Q: What does r2SCAN give for phosphorus incorporated on the silicon sublattice in zinc-blende silicon carbide (in the q = +1 charge state)?
A: The distance from P to C (the 4 nearest C) is 1.82 Å and the stretching force constant between P and C (the 4 nearest C) is 9.8 eV/Å².